Relaxed structures from a DFT study of these cases:
- bulk wurtzite Zn0.67Mg0.33O; ordered alloy with zigzag chains of the rarer cation, stress-free
- bulk rock-salt ZrN; stress-free
- a shorted capacitor of wurtzite Zn0.67Mg0.33O (0001) between N-ended ZrN(111) electrodes; 8 cation planes thick, ordered alloy with zigzag chains of the rarer cation, rock-salt ZrN strained to fit the film, abrupt single-domain model

They can include metastable forms, forms that only their symmetry keeps from distorting, and reference structures, such as a clean host or a free molecule. Many lattices were held, and may come from another functional. Learned potentials proposed many of the starting structures, and made any amorphous part.

A periodic stack of film and electrode (8 Mg, 18 N, 24 O, 16 Zn and 15 Zr atoms), relaxed in r2SCAN+rVV10 with its third lattice vector free:
81
Lattice="5.6074 0 0 -2.8037 4.8578 0 -0.0483 -0.0068 35.871" pbc="T T T"
O 5.592 0.003 1.935
O 2.831 1.645 1.943
O 0.027 3.219 1.943
Mg 1.885 0.003 2.466
Zn -0.919 1.625 2.571
Zn 1.885 3.24 2.571
O 1.857 0.004 4.462
O -0.93 1.618 4.55
O 1.873 3.246 4.549
Mg 0.009 0.002 5.115
Zn 2.795 1.605 5.106
Zn -0.009 3.259 5.108
O 0.037 0.014 7.089
O 2.814 1.621 7.098
O 0.009 3.266 7.099
Mg 1.891 0.016 7.712
Zn -0.916 1.634 7.674
Zn 1.887 3.253 7.673
O 1.865 0.018 9.683
O -0.922 1.63 9.669
O 1.883 3.264 9.666
Mg -0.001 0.018 10.276
Zn 2.813 1.644 10.258
Zn 0.013 3.251 10.257
O 2.819 1.637 12.249
O 0.022 3.26 12.249
O 0.026 0.013 12.251
Mg 1.896 0.018 12.832
Zn -0.916 1.64 12.835
Zn 1.887 3.253 12.858
O 1.875 0.01 14.799
O -0.922 1.626 14.824
O 1.883 3.253 14.857
Mg 0.022 0.022 15.408
Zn 2.818 1.611 15.419
Zn -0.006 3.255 15.419
O 2.808 1.606 17.41
O -0.003 3.231 17.409
O -2.798 4.852 17.381
Zn -0.928 1.603 18.03
Mg 1.874 3.234 17.961
Zn -0.938 4.848 18.034
N -0.94 1.605 20.049
N -0.942 4.843 20.049
N 1.863 3.227 20.051
Zr 2.796 1.608 20.973
Zr -0.003 3.224 20.98
Zr -2.812 4.841 20.981
N 0.929 1.601 22.436
N -1.875 3.226 22.437
N 0.923 4.846 22.437
Zr -0.949 1.604 23.797
Zr 1.864 3.222 23.8
Zr -0.944 4.851 23.79
N 2.795 1.601 25.063
N -0.011 3.226 25.064
N -2.81 4.843 25.063
Zr 0.932 1.598 26.343
Zr -1.882 3.22 26.345
Zr 0.924 4.848 26.345
N -0.947 1.604 27.717
N 1.86 3.223 27.716
N -0.943 4.844 27.728
Zr 2.775 1.575 29.145
Zr -0.028 3.253 29.134
Zr -2.782 4.844 29.131
N 0.881 1.671 30.135
N 3.687 3.157 30.136
N 1.007 4.841 30.138
Zr -0.939 1.604 31.961
Zr 1.864 3.235 31.961
N 2.784 1.593 32.694
N -0.02 3.244 32.697
N -2.808 4.848 32.732
Zr -0.922 4.848 33.682
O 0.683 4.851 35.242
O 0.973 1.437 35.252
O -1.83 3.406 35.252
Mg 5.365 -0.007 35.831
Zn 2.841 1.796 35.826
Zn 0.038 3.047 35.827
